formula & system & functional & remark & energy change on going from the flat-lying to the heaped or upright form [eV] \\
\hline
a 6-atom Re cluster on bare β-Si3N4(0001) & unreacted with the surface & PBEsol & the same calculation in r2SCAN+rVV10 missed its lab check; the surface is metastable, as it has a lower form & -1.24 \\
a 6-atom Co cluster on bare CoSi2(111), ending in a Si-Co-Si trilayer & unreacted with the surface & r2SCAN+rVV10 & this method missed its lab check; a larger cell may hold a lower, longer shape; the flat form isn't level & 1.88 \\
4-atom Nb cluster on the Rh(111) surface & unreacted with the surface & PBEsol & the same calculation in r2SCAN+rVV10 missed its lab check & 1.37 \\
cluster of 6 bismuth atoms on the tungsten (110) surface with half a monolayer of oxygen ordered (2×1) in threefold hollow sites & unreacted with the surface & PBEsol & the same calculation in r2SCAN+rVV10 missed its lab check; the flat form isn't level & 0.20 \\